DFT-r2SCAN run on iron-silicon-boron-phosphorus glass (63 at.% Fe, 14 at.% Si, 5 at.% B and 18 at.% P) (remark: a learned potential made the glass; this method failed its lab check) finished: vibrational thermal conductivity at 300 K = 0.80 W/(m K)
DFT-r2SCAN run on iron-nickel-tantalum-boron glass (64 at.% Fe, 18 at.% Ni, 8 at.% Ta and 10 at.% B) (remark: a learned potential made the glass; this method failed its lab check) finished: vibrational thermal conductivity at 300 K = 0.76 W/(m K)
DFT-r2SCAN run on amorphous Fe81B10Co9 (remark: a learned potential made the glass; this method failed its lab check) finished: vibrational thermal conductivity at 300 K = 0.94 W/(m K)
DFT-r2SCAN run on amorphous Co62Fe19B14Si5 (remark: a learned potential made the glass; this method failed its lab check) finished: vibrational thermal conductivity at 300 K = 0.96 W/(m K)
DFT-r2SCAN run on cobalt-tantalum-boron glass (82 at.% Co, 6 at.% Ta and 12 at.% B) (remark: a learned potential made the glass; this method failed its lab check) finished: vibrational thermal conductivity at 300 K = 0.86 W/(m K)
DFT-r2SCAN run on amorphous Co50Fe21Ta17Nb12 (remark: a learned potential made the glass; this method failed its lab check) finished: vibrational thermal conductivity at 300 K = 0.64 W/(m K)
DFT-r2SCAN run on cobalt-hafnium-aluminum glass (70 at.% Co, 18 at.% Hf and 12 at.% Al) (remark: a learned potential made the glass; this method failed its lab check) finished: vibrational thermal conductivity at 300 K = 0.60 W/(m K)
DFT-r2SCAN run on cobalt-iron-tantalum-boron glass (67 at.% Co, 11 at.% Fe, 10 at.% Ta and 12 at.% B) (remark: a learned potential made the glass; some cells are partly ordered; this method failed its lab check) finished: vibrational thermal conductivity at 300 K = 0.74 W/(m K)
DFT-r2SCAN run on molybdenum-tungsten-nickel-cobalt glass (52 at.% Mo, 25 at.% W, 14 at.% Ni and 9 at.% Co) (remark: a learned potential made the glass; some cells are partly ordered; this method failed its lab check) finished: vibrational thermal conductivity at 300 K = 0.70 W/(m K)
DFT-r2SCAN run on amorphous Co63B22Zr15 (remark: a learned potential made the glass; this method failed its lab check) finished: vibrational thermal conductivity at 300 K = 0.78 W/(m K)
DFT-r2SCAN run on cobalt-hafnium-nickel-boron glass (56 at.% Co, 10 at.% Hf, 6 at.% Ni and 28 at.% B) (remark: a learned potential made the glass; this method failed its lab check) finished: vibrational thermal conductivity at 300 K = 0.67 W/(m K)
DFT-r2SCAN run on cobalt-silicon-boron glass (64 at.% Co, 10 at.% Si and 26 at.% B) (remark: a learned potential made the glass; this method failed its lab check) finished: vibrational thermal conductivity at 300 K = 0.85 W/(m K)